Computed values

formula	space group	theory	conduction-band effective mass [m_0]
ZrNiPb	F-43m	r²SCAN	0.58